Crystal & Theory & Shortest adsorbate-to-substrate Ti–Al bond distance [Å] & Nearest-neighbour distance from adsorbate Ti to surface Ti [Å] & Shortest adsorbate-to-substrate C–Al bond distance [Å] & Shortest adsorbate-to-substrate C–Ti bond distance [Å] & Shortest adsorbate-to-substrate H–Ti bond distance [Å] & Shortest adsorbate-to-substrate N–Al bond distance [Å] \\
\hline
Ti(CH3NCH2)(N(CH3)2)3 adsorbed on Al-terminated γ-TiAl(110) & rev-vdW-DF2 & 2.94 & 2.95 & 2.12 & 2.48 & 2.03 & 1.96 \\